{"formula": "a regular Si-Si bond with added S near the interface of SiO2 on Si(001) (model 3)", "case": "1.6 Å into the Si from interface 1", "xc": "r²SCAN", "remark": "one site in one model; not checked against measurements", "passivation reaction energy (negative if exothermic) exchanging atoms with orthorhombic S8 (Fermi level at mid-gap of Si) [eV]": -0.62, "passivation reaction energy (negative if exothermic) from H2S, releasing H2 (Fermi level at mid-gap of Si) [eV]": -0.34}
{"formula": "S-decorated O vacancy near the interface of amorphous Al₂O₃ on amorphous InGaZnO₄", "case": "at a depth of 1.2 Å in amorphous Al₂O₃ from interface 1", "xc": "HSE06", "remark": "one site in one model; includes a wider rearrangement of the stack; a lower structure may be missing; not checked against measurements", "passivation reaction energy (negative if exothermic) exchanging atoms with orthorhombic S8 (Fermi level at mid-gap of amorphous InGaZnO4) [eV]": 2.57, "H₂S passivation energy with H₂ as by-product, negative when exothermic, Fermi level mid-gap in amorphous InGaZnO₄ [eV]": 2.99}